interstitial H near the interface of nitrided SiO2 on Si(110) (9.4 Å into the Si from interface 1, bonded to 2 Si at charge +1, bonded to 1 Si at charge -1) was studied in r2SCAN meta-GGA (remark: one site in one model; shallow levels aren't counted; its depth differs with its charge), where its stable defect charge at EF − EV = 0, with EV that of Si equals 1 e and its stable charge state with the Fermi level at the conduction band minimum of Si equals -1 e.
Within HSE06 hybrid DFT, a Si vacancy near the interface of ZrO2/SiO2 on Si(001) (1.7 Å into the Si from interface 1, the upper (001) face of Si against SiO2, at a site bonded to 4 Si) (remark: one site in one model; shallow levels aren't counted; a nearby site is lower; a lower state of another sort isn't counted; the defect moves or rebonds away from this site; includes a wider rearrangement of the stack) is found to have a stable defect charge at EF − EV = 0, with EV that of Si of 1 e and a stable charge state with the Fermi level at the conduction band minimum of Si of -1 e.
Within r2SCAN meta-GGA, an H-decorated V_Si near the Si2N2O/Si(001) interface (distance from interface 1 into the Si: 3.5 Å) (remark: one site in one model; shallow levels aren't counted; a broken-symmetry spin state) is found to have a stable defect charge at EF − EV = 0, with EV that of Si of 0.00 e and a stable charge state with the Fermi level at the conduction band minimum of Si of -1 e.
Within HSE06 hybrid DFT, O interstitial near the Si(001) interface with Al2O3 (0.5 Å into the amorphous Al2O3 from interface 2, the lower (001) face of Si against Al2O3, bonded to 2 Si at charge 0, bonded to 3 Al at charge -2) (remark: one site in one model; shallow levels aren't counted; includes a wider rearrangement of the stack; the defect moves or rebonds away from this site; its depth differs with its charge) is found to have a stable defect charge at EF − EV = 0, with EV that of Si of 0.00 e and a stable charge state with the Fermi level at the conduction band minimum of Si of -2 e.
interstitial hydrogen near the interfaces of a HfO2/SiO2 bilayer dielectric on Si(110) (6.5 Å into Si, measured from interface 1, the upper (110) Si face in contact with SiO2, 2 Si bonds (q = +1), 1 Si bonds (q = -1)) was studied in HISS (remark: one site in one model; shallow levels aren't counted), where its stable defect charge at EF − EV = 0, with EV that of Si equals 1 e and its stable charge state with the Fermi level at the conduction band minimum of Si equals -1 e.